PBEsol run on hexagonal calcium molybdenum boride (CaMoB₄) (space group P6/mmm) finished: volume per atom = 9.8 A^3/atom